Task: estimate the r2SCAN+DMFT at 600 K with a fixed double counting, paramagnetic result for MnGa2 [P4/mmm].
Answer: paramagnet's gap by DMFT 0.0 eV